Calculated properties

We ran r2SCAN on an O atom (bonded to 1 In, 1 Ga and 1 Zn; to 2 In, 1 Ga and 1 Zn without the defect; 3.02 Å from the defect) at interstitial H (charge -1; as a hydroxyl; nearest metals Zn at 2.3 Å, Zn at 2.4 Å, Zn at 2.6 Å, Ga at 2.8 Å and Ga at 3.5 Å) in a-InGaZnO (In:Ga:Zn = 1:2:1) (remark: not checked against measurements; a learned potential made the glass; metals trap two of the electrons, and in HSE06 such forms are almost never as stable as charge +1; includes a lasting rearrangement of the glass; without the cell's charged background, about 0.2 eV higher per unit of positive charge; with the core hole its sign may differ) and found that its initial-state oxygen 1s core-electron binding energy minus its mean value in the film without defects is -0.22 eV and its O 1s binding energy shift in the initial-state approximation, relative to the same atom without the defect is -0.41 eV.
We ran r2SCAN on an O atom (bonded to 1 In and 2 Ga; 2.89 Å from the defect) at an O vacancy (charge +2; the missing O was bonded to 1 In and 2 Ga; nearest metals Ga at 2.0 Å, In at 2.1 Å, In at 2.8 Å, Ga at 3.0 Å and Ga at 3.1 Å) in amorphous InGaZnO4 cooled from the melt at 270 K/ps (remark: not checked against measurements; a learned potential made the glass; without the cell's charged background, about 0.2 eV higher per unit of positive charge; with the core hole its sign may differ) and found that its initial-state oxygen 1s core-electron binding energy minus its mean value in the film without defects is 0.52 eV and its O 1s binding energy shift in the initial-state approximation, relative to the same atom without the defect is 0.34 eV.
We ran r2SCAN on an O atom (bonded to 3 In and 1 Ga; 3.57 Å from the defect) at an O vacancy (charge 0; the missing O was bonded to 3 In and 1 Ga; nearest metals Ga at 1.6 Å, In at 2.0 Å, In at 2.6 Å, In at 2.6 Å and In at 3.6 Å) in a-InGaZnO (In:Ga:Zn = 3:2:1) (remark: not checked against measurements; a learned potential made the glass; with the core hole its sign may differ) and found that its initial-state oxygen 1s core-electron binding energy minus its mean value in the film without defects is 0.57 eV and its O 1s binding energy shift in the initial-state approximation, relative to the same atom without the defect is 0.03 eV.
We ran r2SCAN on an O atom (bonded to 1 Ga and 1 Zn; to 2 Ga and 1 Zn without the defect; 1.50 Å from the defect) at interstitial H (charge -1; as a hydroxyl; nearest metals In at 2.3 Å, Ga at 2.5 Å, Ga at 2.6 Å, Ga at 2.7 Å and Zn at 3.0 Å) in a-InGaZnO (In:Ga:Zn = 2:3:1) (remark: not checked against measurements; a learned potential made the glass; metals trap two of the electrons, and in HSE06 such forms are almost never as stable as charge +1; includes a lasting rearrangement of the glass; without the cell's charged background, about 0.2 eV higher per unit of positive charge; with the core hole its sign may differ) and found that its initial-state oxygen 1s core-electron binding energy minus its mean value in the film without defects is -1.01 eV and its O 1s binding energy shift in the initial-state approximation, relative to the same atom without the defect is -1.02 eV.
We ran r2SCAN on an O atom (bonded to 3 In and 1 Ga; 3.85 Å from the defect) at interstitial H (charge -1; as a hydroxyl; nearest metals In at 2.5 Å, Ga at 2.7 Å, In at 2.8 Å, In at 2.8 Å and Ga at 2.9 Å) in amorphous oxide of In and Ga in the atomic ratio 2:1 (remark: not checked against measurements; a learned potential made the glass; it may ionize in a larger cell; metals trap two of the electrons, and in HSE06 such forms are almost never as stable as charge +1; includes a lasting rearrangement of the glass; without the cell's charged background, about 0.2 eV higher per unit of positive charge; with the core hole its sign may differ) and found that its initial-state oxygen 1s core-electron binding energy minus its mean value in the film without defects is 0.22 eV and its O 1s binding energy shift in the initial-state approximation, relative to the same atom without the defect is 0.08 eV.
We ran r2SCAN on an O atom (bonded to 3 Ga; 2.78 Å from the defect) at an O vacancy (charge +2; the missing O was bonded to 3 Ga; nearest metals Ga at 2.2 Å, Ga at 2.2 Å, Ga at 2.8 Å, Ga at 2.9 Å and Ga at 3.5 Å) in amorphous In-Ga oxide (In:Ga = 1:1) (remark: not checked against measurements; a learned potential made the glass; without the cell's charged background, about 0.2 eV higher per unit of positive charge; with the core hole its sign may differ) and found that its initial-state oxygen 1s core-electron binding energy minus its mean value in the film without defects is 0.08 eV and its O 1s binding energy shift in the initial-state approximation, relative to the same atom without the defect is -0.08 eV.
We ran r2SCAN on an O atom (bonded to 1 Ga and 2 Zn; 2.72 Å from the defect) at an O vacancy holding one H (charge -1; as H on metal; the missing O was bonded to 2 Ga and 1 Zn; nearest metals Ga at 1.8 Å, Ga at 1.8 Å, Zn at 2.4 Å, Zn at 3.0 Å and Zn at 3.3 Å) in amorphous Ga-Zn oxide (Ga:Zn = 1:1) (remark: not checked against measurements; a learned potential made the glass; metals trap two of the electrons; without the cell's charged background, about 0.2 eV higher per unit of positive charge; with the core hole its sign may differ) and found that its initial-state oxygen 1s core-electron binding energy minus its mean value in the film without defects is -0.50 eV and its O 1s binding energy shift in the initial-state approximation, relative to the same atom without the defect is 0.05 eV.
We ran r2SCAN on an O atom (bonded to 1 Ga and 2 Zn; to 2 Ga and 2 Zn without the defect; 2.26 Å from the defect) at an O vacancy holding one H (charge +1; as H on metal; the missing O was bonded to 1 Ga and 3 Zn; nearest metals Zn at 1.9 Å, Ga at 2.0 Å, Zn at 2.0 Å, Zn at 2.4 Å and Zn at 3.1 Å) in amorphous oxide of Ga and Zn in the atomic ratio 1:5 (remark: not checked against measurements; a learned potential made the glass; without the cell's charged background, about 0.2 eV higher per unit of positive charge; with the core hole its sign may differ) and found that its initial-state oxygen 1s core-electron binding energy minus its mean value in the film without defects is -0.26 eV and its O 1s binding energy shift in the initial-state approximation, relative to the same atom without the defect is -0.54 eV.